Calculations on monoclinic Ni2Cu3Au4 [C2/m] with DFT-r2SCAN yield a bare intraband plasma frequency ħω_p of 6.03 eV, a minimum unscreened plasma energy over polarizations of 5.91 eV, a plasmonic figure of merit −ε′/ε″ at 633 nm of 0.58, a solar absorptance αs (opaque) of 33 %, a daylight transmittance of a 10 nm film of 26 % and a bandwidth of hyperbolic dispersion of 0.00 eV.

With r2SCAN+rVV10, we obtain for cubic Ca4Sb3 [I-43d] a bare intraband plasma frequency ħω_p of 1.92 eV, a lowest plasmon energy of 13.16 eV, a solar absorptance αs (opaque) of 67 %, a daylight transmittance of a 10 nm film of 54 % and a mean interband ε″ (800–2500 nm) of 11.

Calculations on Rh2In2Ga [P4/mbm] with DFT-r2SCAN yield a bare intraband plasma frequency ħω_p of 4.38 eV, a minimum unscreened plasma energy over polarizations of 3.72 eV, a lowest plasmon energy of 13.14 eV, a solar absorptance αs (opaque) of 49 %, a daylight transmittance of a 10 nm film of 32 % and a bandwidth of hyperbolic dispersion of 0.00 eV.

With DFT-r2SCAN, we obtain for Hf6Al6N [Fd-3m] a bare intraband plasma frequency ħω_p of 2.42 eV, a lowest plasmon energy of 16.35 eV, a solar absorptance αs (opaque) of 45 %, a daylight transmittance of a 10 nm film of 21 % and a mean interband ε″ (800–2500 nm) of 37.

Calculations on Ta4Nb3Pt [P4/mmm] with DFT-r2SCAN yield a bare intraband plasma frequency ħω_p of 6.15 eV, a lowest plasmon energy of 22.10 eV, a plasmonic figure of merit −ε′/ε″ at 633 nm of 0.21, a solar absorptance αs (opaque) of 34 %, a daylight transmittance of a 10 nm film of 18 % and a bandwidth of hyperbolic dispersion of 0.00 eV.

With DFT-r2SCAN, we obtain for monoclinic NbAuGa [P2_1/m] a bare intraband plasma frequency ħω_p of 4.67 eV, a minimum unscreened plasma energy over polarizations of 3.89 eV, a lowest plasmon energy of 14.96 eV, a solar absorptance αs (opaque) of 45 %, a daylight transmittance of a 10 nm film of 19 % and a bandwidth of hyperbolic dispersion of 0.00 eV.

Calculations on tetragonal EuYTl2 [P4/mmm] with DFT-r2SCAN yield a bare intraband plasma frequency ħω_p of 4.27 eV, a minimum unscreened plasma energy over polarizations of 3.80 eV, a lowest plasmon energy of 10.65 eV, a plasmonic figure of merit −ε′/ε″ at 633 nm of 0.24, a solar absorptance αs (opaque) of 39 % and a daylight transmittance of a 10 nm film of 22 %.

Calculations on monoclinic Pt4AuP [C2/c] with DFT-r2SCAN yield a bare intraband plasma frequency ħω_p of 3.79 eV, a minimum unscreened plasma energy over polarizations of 3.10 eV, a lowest plasmon energy of 21.61 eV, a plasmonic figure of merit −ε′/ε″ at 633 nm of 0.01, a solar absorptance αs (opaque) of 41 % and a daylight transmittance of a 10 nm film of 24 %.

With DFT-r2SCAN, we obtain for monoclinic Ag4Al3 [C2/m] a bare intraband plasma frequency ħω_p of 6.52 eV, a minimum unscreened plasma energy over polarizations of 5.94 eV, a lowest plasmon energy of 9.60 eV, a plasmonic figure of merit −ε′/ε″ at 633 nm of 0.96, a solar absorptance αs (opaque) of 24 % and a daylight transmittance of a 10 nm film of 20 %.

Calculations on tetragonal Zr3Se2 [I4/mmm] with r2SCAN+rVV10 yield a bare intraband plasma frequency ħω_p of 3.45 eV, a minimum unscreened plasma energy over polarizations of 0.86 eV, a lowest plasmon energy of 18.89 eV, a solar absorptance αs (opaque) of 56 %, a daylight transmittance of a 10 nm film of 39 % and a bandwidth of hyperbolic dispersion of 0.17 eV.

With DFT-r2SCAN, we obtain for monoclinic NiPdSi2 [P2_1/m] a bare intraband plasma frequency ħω_p of 5.20 eV, a minimum unscreened plasma energy over polarizations of 4.84 eV, a lowest plasmon energy of 19.90 eV, a solar absorptance αs (opaque) of 46 %, a daylight transmittance of a 10 nm film of 25 % and a bandwidth of hyperbolic dispersion of 0.00 eV.

Calculations on monoclinic NiPd3Si4 [P2_1/m] with DFT-r2SCAN yield a bare intraband plasma frequency ħω_p of 5.07 eV, a minimum unscreened plasma energy over polarizations of 4.39 eV, a lowest plasmon energy of 20.04 eV, a solar absorptance αs (opaque) of 45 %, a daylight transmittance of a 10 nm film of 25 % and a bandwidth of hyperbolic dispersion of 0.00 eV.

With DFT-r2SCAN, we obtain for monoclinic Ta3Mo [P2_1/m] a bare intraband plasma frequency ħω_p of 5.66 eV, a minimum unscreened plasma energy over polarizations of 5.34 eV, a lowest plasmon energy of 22.97 eV, a plasmonic figure of merit −ε′/ε″ at 633 nm of 0.02, a solar absorptance αs (opaque) of 35 % and a daylight transmittance of a 10 nm film of 23 %.

Calculations on Ca2NiAl4Si2 [I4/mmm] with DFT-r2SCAN yield a bare intraband plasma frequency ħω_p of 2.26 eV, a minimum unscreened plasma energy over polarizations of 1.45 eV, a lowest plasmon energy of 15.07 eV, a solar absorptance αs (opaque) of 53 %, a daylight transmittance of a 10 nm film of 19 % and a bandwidth of hyperbolic dispersion of 0.00 eV.

Calculations on tetragonal MgZr2In2 [P4/mbm] with DFT-r2SCAN yield a bare intraband plasma frequency ħω_p of 2.04 eV, a lowest plasmon energy of 13.59 eV, a plasmonic figure of merit −ε′/ε″ at 633 nm of 0.07, a solar absorptance αs (opaque) of 46 %, a daylight transmittance of a 10 nm film of 30 % and a bandwidth of hyperbolic dispersion of 0.00 eV.

With DFT-r2SCAN, we obtain for Sc2TaC3 [C2/m] a bare intraband plasma frequency ħω_p of 4.79 eV, a minimum unscreened plasma energy over polarizations of 4.54 eV, a lowest plasmon energy of 21.00 eV, a plasmonic figure of merit −ε′/ε″ at 633 nm of 0.12, a solar absorptance αs (opaque) of 44 % and a daylight transmittance of a 10 nm film of 39 %.